DFT results

| compound | symmetry | functional | polycrystalline longitudinal sound velocity [km s⁻¹] | shear sound speed (polycrystalline) [km s⁻¹] | ΘD (elastic) [K] | expt. |
|---|---|---|---|---|---|---|
| In₂Ga₃AlAsP₅ | P1 | PET-MAD-S 1.6+D3(BJ) (machine-learned potential) | 5.418 | 3.059 | 361.2 | - |
| GaSb | - | GGA-PBEsol | 4.074 | 2.358 | 255.0 | longitudinal speed of sound = 4.26 km/s (298 K), transverse speed of sound = 2.52 km/s, Debye temperature = 266 K (zincblende, 300 K) |
| cubic CdSe | F4̄3m | r²SCAN+D3(BJ) | 3.637 | 1.632 | 179.8 | CdSe (P63mc): longitudinal speed of sound = 3.63 km/s, transverse speed of sound = 1.54 km/s (300 K), Debye temperature = 181.7 K (at 0 K) |
| ordered GaTe₀.₂₅Se₀.₂₅S₀.₅ | Pm | GGA-PBE | 3.540 | 1.903 | 210.6 | - |
| Ga7As3PSb3 | P1 | GGA-PBE | 4.385 | 2.594 | 289.8 | - |
| cubic CsCdCl3 | Pm-3m | GGA-PBEsol | 3.735 | 1.986 | 216.9 | - |
| Ti₄Al₃Si₅ | Cm | GGA-PBEsol | 8.176 | 5.055 | 679.6 | - |
| rock-salt ZrN | Fm3̄m | PET-OMAD-S (machine-learned potential) | 7.513 | 4.251 | 618.7 | Debye temperature = 515 K (calorimetric) |
| NaLi₂Sb | P6₃mc | GGA-PBEsol | 4.138 | 2.470 | 288.0 | - |
| Ge | - | GFN1-xTB (tight binding) | 4.711 | 2.451 | 281.5 | longitudinal speed of sound = 5400 m/s (low frequency), transverse speed of sound = 3.26 km/s, Debye temperature = 378 K (diamond, 0 K) |
| NaLi₅Cl₄Br₂ | C2/m | GGA-PBEsol | 4.570 | 2.674 | 333.7 | - |
| GaB₃P₄ | P4̄3m | PET-MAD-S 1.6 (machine-learned potential) | 9.162 | 5.692 | 782.6 | - |
| ordered Si₀.₅Sn₀.₃₇₅Ge₀.₁₂₅ | Pm | PET-MAD-S 1.6 (machine-learned potential) | 4.923 | 2.756 | 309.0 | - |
| bcc Fe | - | EAM (force field) | 5.892 | 3.194 | 466.5 | longitudinal speed of sound = 5950 m/s (298 K, electrolytic iron), transverse speed of sound = 3.23 km/s (polycrystal, 293 K), Debye temperature = 467 K (α, bcc) |
| zinc-blende InP | F-43m | GGA-PBE | 4.711 | 2.620 | 291.6 | longitudinal speed of sound = 5.13 km/s (zincblende, 300 K), transverse speed of sound = 3.1 km/s, Debye temperature = 321 K |
| rock-salt PbSe | - | GGA-PBEsol | 3.338 | 1.878 | 203.7 | longitudinal speed of sound = 3220 m/s (NaCl type), transverse speed of sound = 1750 m/s (300 K, ultrasonic pulse-echo), Debye temperature = 138 K (200 K, calorimetric) |
| Sc4AlRu3 | Im-3m | GGA-PBEsol | 5.837 | 3.083 | 402.9 | - |
| In4SbP3 | P-43m | revPBE+D3(BJ) | 4.316 | 2.279 | 250.5 | - |
| rock-salt NaCl | Fm-3m | PET-OMat-S (machine-learned potential) | 4.532 | 2.648 | 307.0 | longitudinal speed of sound = 4.547 km/s (rock salt, 300 K, Hill average of measured single-crystal constants, ultrasonic pulse), transverse speed of sound = 2.591 km/s (NaCl structure, polycrystal, derived from elastic constants and density, VRH average), Debye temperature = 320 K (near absolute zero) |
| CoPdNi | P3m1 | GGA-PBEsol | 5.763 | 3.042 | 442.2 | - |
| rock-salt InN | Fm-3m | LAK | 5.999 | 3.438 | 483.1 | InN (P63mc): Debye temperature = 660 K (298 K) |
| ordered Ga₀.₂₅Al₀.₇₅Sb₀.₂₅As₀.₇₅ | Pm | PET-MAD-S 1.6 (machine-learned potential) | 5.139 | 2.925 | 333.3 | - |
| SnSi4Ge2C3 | Cm | PET-OMAD-S (machine-learned potential) | 7.077 | 4.084 | 546.3 | - |
| ordered Sn₀.₆₂₅Ge₀.₁₂₅Si₀.₂₅ | Cm | GFN1-xTB (tight binding) | 4.056 | 1.927 | 209.8 | - |
| ordered In₀.₅Ga₀.₂₅Al₀.₂₅Sb₀.₇₅As₀.₂₅ | Pmm2 | LDA | 4.033 | 2.204 | 237.2 | - |
| CsCl-type LaZn | - | PET-MAD-S 1.6 (machine-learned potential) | 3.119 | 1.518 | 170.9 | - |
| Hg₃Zn₃Se₃Te₂S | P31m | r²SCAN+D3(BJ) | 3.442 | 1.679 | 187.8 | - |
| ordered InAs₀.₅P₀.₂₅Sb₀.₂₅ | I4̄ | MACE-MPA-0 (machine-learned potential) | 3.852 | 1.957 | 209.5 | - |
| AlIn₃Ga₂P₂Sb₄ | C2 | GGA-PBEsol | 4.203 | 2.327 | 253.0 | - |
| ordered AlAs₀.₇₅P₀.₂₅ | Cm | PET-OMat-S (machine-learned potential) | 6.135 | 3.551 | 413.6 | - |
| Pt | - | GGA-PBE | 3.939 | 1.617 | 218.0 | longitudinal speed of sound = 4.15 km/s, transverse speed of sound = 1730 m/s (293 K), Debye temperature = 240 K (fcc) |
| Mn₂ZnAl | P4/mmm | GGA-PBEsol | 6.008 | 3.412 | 483.3 | - |